SnPt4S10 (space group #12), neutral S vacancy (site 4 of 5), 30-atom cell, from the pure elements by r2SCAN+D3(BJ)+SOC (remark: doubtful: it includes the strain energy of another functional's geometry) -> formation energy E_f 2.39 eV
ZrIrGe (space group #62) by GGA-PBEsol -> compression modulus 204 GPa